| crystal | symmetry | system | theory | remark | result |
|---|---|---|---|---|---|
| ZrCo5 | F-43m | - | MS1 | - | density of states within about 0.4 eV of the Fermi level 0.801 states/eV per atom; spin polarisation near the Fermi level -50.24 %; largest spin moment on one atom 1.896 μB |
| Zn3CdAs8 | P-3m1 | - | hybrid DFT (HSE06) | doubtful | density of states within about 0.4 eV of the Fermi level 0.335 states/eV per atom |
| CdHgZn2S4 | P-42m | +5.4% shear, axes [110] and [001] | PET-OMAD-S (machine-learned potential) | - | energy relative to the unstrained cell 6.781 meV/atom; shear stress 1.817 GPa |
| La4Sc | R-3m | at 2 GPa | OFR2 | - | volume 30.7 Å³/atom |